GGA-PBEsol run on MoP2 (Cmc21), As substituting for P (5-fold site), 6.25% As finished: D(E) averaged from about 0.4 eV below to about 0.4 eV above E_F = 0.181 states/eV per atom
HSE06 run on monoclinic KCu2NbSe4 (Pm, no. 6), Cd replacing Cu (Cd_Cu) (site 2 of 2), 1 in every 8 substituted finished: lattice parameter a = 5.857 Å, lattice parameter b = 7.888 Å, c lattice constant = 10.15 Å, average distance from the dopant site to its 4 nearest neighbors = 2.655 Å, change in average atomic volume = 3.230 %
GGA-PBEsol run on orthorhombic Sc6NiZn5 (Cmmm, no. 65), (010) surface plane, slab thickness = 13.9 Å finished: surface energy = 1.44 J m-2
r²SCAN run on rhombohedral IrRh (R-3m, no. 166), Co replacing Ir (Co_Ir), 1 in every 16 substituted finished: lattice parameter a = 2.697 Å, c lattice constant = 13.21 Å, average distance from the dopant site to its 12 nearest neighbors = 2.688 Å, change in average atomic volume = -0.587 %
PET-OMat-S+D3(BJ) (machine-learned potential) run on tetragonal K2HgGeSe4 (I-42m, no. 121), (100) surface plane, slab thickness = 7.9 Å finished: surface energy = 0.34 J m-2
vdW-DF2 run on monoclinic Ta9ReSi17 (C2, no. 5) finished: D(E) averaged from about 0.4 eV below to about 0.4 eV above E_F = 0.362 states/eV per atom
PBEsol+DMFT run on tetragonal FePt2Ga (I4/mmm, no. 139), neutral Pt monovacancy (V_Pt), 32-atom simulation cell finished: largest screened d-shell local moment in the paramagnetic phase = 2.818 μ_B, max. instantaneous d moment = 2.953 μ_B
LDA run on cubic Cu3AsS4 (P-43m, no. 215), Ge replacing S (Ge_S), 1 in every 16 substituted (remark: doubtful: the average over energy may be far from the value at the Fermi level itself, and can even change the other way) finished: D(E) averaged from about 0.4 eV below to about 0.4 eV above E_F = 0.373 states/eV per atom
HSE12 run on Ag3PSe4 (Pmn21), (100) surface, 7.8 Å film finished: electron affinity (EA) = 3.53 eV
GGA-PBEsol run on monoclinic KFeTi2O6 (C2/c, no. 15), N replacing O (N_O) (site 3 of 3), 1 in every 24 substituted (remark: not the ground state) finished: total magnetic moment per cell = 19 μ_B, highest spin moment of any atom = 3.579 μ_B
PET-OMat-S (machine-learned potential) run on tetragonal Sc5SbTe4 (I4/m, no. 87), (001) surface plane, slab thickness = 8.7 Å finished: surface energy = 0.28 J m-2
GGA-PBEsol run on tetragonal ordered Ge0.5Si0.5O2 (I41md, no. 109), neutral H interstitial defect (H_i), 48-atom cell, μ_i = μ_i(pure element) (remark: doubtful: the cell isn't fully relaxed) finished: ΔE_f = 2.69 eV
HSE06 run on η-carbide-type Ti4Cu2O, Ge replacing Cu (Ge_Cu), 1 in every 8 substituted finished: D(E) averaged from about 0.4 eV below to about 0.4 eV above E_F = 0.374 states/eV per atom, spin polarization P close to the Fermi level = -11.59 %, total magnetic moment per cell = 5.813 μ_B, highest spin moment of any atom = 0.576 μ_B
HSE06 run on MgGeF4 (P1), sheet, 2 layers finished: IP = 7.43 eV
GGA-PBEsol run on orthorhombic Nb2WTiSi4 (Pmm2, no. 25) finished: D(E) averaged from about 0.4 eV below to about 0.4 eV above E_F = 0.522 states/eV per atom
GGA-PBEsol run on Ta4W3 (R-3m), V substituting for Ta (next to 5 Ta and 3 W), 1 in 16 finished: D(E) averaged from about 0.4 eV below to about 0.4 eV above E_F = 0.837 states/eV per atom
r²SCAN+rVV10 run on trigonal MnPd2O6 (P-31m, no. 162), two-dimensional (2D) nanosheet, 2-layer-thick film finished: magnetic moment per atom = 0.33 Bohr magnetons per atom
HSE06 run on orthorhombic La3Ti4O12 (Amm2, no. 38), neutral antisite Ti on the La sublattice (Ti_La) (site 2 of 3), 38-atom simulation cell finished: D(E) averaged from about 0.4 eV below to about 0.4 eV above E_F = 0.245 states/eV per atom
BEEF-vdW run on orthorhombic CsYbI3 (Pnma, no. 62), (001) surface plane, slab thickness = 8.3 Å (remark: 4f levels left out) finished: electron affinity (EA) = 2.45 eV
PBEsol+DMFT run on tetragonal MnFeCo2 (P4/mmm, no. 123), Ni replacing Fe (Ni_Fe), Ni doping level: 12.5% finished: largest screened d-shell local moment in the paramagnetic phase = 3.340 μ_B, max. instantaneous d moment = 3.547 μ_B
HSE06 run on rhombohedral Ru2CoAgAl4 (R-3m, no. 166), neutral Al monovacancy (V_Al) (14-fold site), 32-atom simulation cell finished: D(E) averaged from about 0.4 eV below to about 0.4 eV above E_F = 0.174 states/eV per atom
GGA-PBEsol run on rhombohedral KSnF3 (R-3, no. 148), (10-11) surface plane, slab thickness = 10.7 Å finished: electron affinity (EA) = 1.45 eV
AM05 run on rhombohedral MgSc2GeO6 (R3, no. 146), Sb replacing Ge (Sb_Ge), Sb doping level: 14.3% finished: total magnetic moment per cell = 1 μ_B, highest spin moment of any atom = 0.265 μ_B
PBEsol+DMFT run on orthorhombic CoNi4Al3 (Cmmm, no. 65) finished: largest screened d-shell local moment in the paramagnetic phase = 0.467 μ_B, max. instantaneous d moment = 1.450 μ_B, m*/m_band = 1.606
PBEsol+DMFT run on NiRe2O8 (P-3m1), neutral Ni-on-Re antisite, 33-atom cell finished: largest screened d-shell local moment in the paramagnetic phase = 1.680 μ_B, max. instantaneous d moment = 1.803 μ_B
HSE06 run on rhombohedral Ti2PdN (R-3m, no. 166), (11-20) surface plane, slab thickness = 4.4 Å (remark: doubtful: it includes the strain energy of another functional's geometry) finished: surface energy = 2.12 J m-2
GAM run on monoclinic Zn5S2SeTe2 (Cm, no. 8), (010) surface plane, slab thickness = 6.0 Å finished: electron affinity (EA) = 3.46 eV
GGA-PBEsol run on thoreaulite (Ta2SnO6), Fe replacing Ta (Fe_Ta), 1 in every 8 substituted finished: total magnetic moment per cell = 3 μ_B
HSE06 run on BaYMnS4 (P21/m), K substituting for Ba, 1 in 4 finished: D(E) averaged from about 0.4 eV below to about 0.4 eV above E_F = 0.144 states/eV per atom, spin polarization P close to the Fermi level = 99.09 %, total magnetic moment per cell = 15 μ_B, highest spin moment of any atom = 3.591 μ_B
GGA-PBEsol run on monoclinic ThTl2Au2Te4 (C2/m, no. 12), Pb replacing Tl (Pb_Tl), 1 in every 8 substituted finished: computed largest gap near E_F = 0.393 eV, computed HOMO-LUMO energy gap ΔE_HL = 0.000 eV
vdW-DF3-opt2 run on tetragonal Sr2CaAu2 (P4/mbm, no. 127), Ta replacing Ca (Ta_Ca), 1 in every 6 substituted finished: D(E) averaged from about 0.4 eV below to about 0.4 eV above E_F = 0.674 states/eV per atom
HSE12s run on ZrSnSe4 (Cmc21), sheet, 1 layer finished: electron affinity (EA) = 3.99 eV